Simulation summary

- monoclinic BaBiO₃ (No. 12), [010]–[001] shear strain: +6.75%: RPBE computed Eg 0.00 eV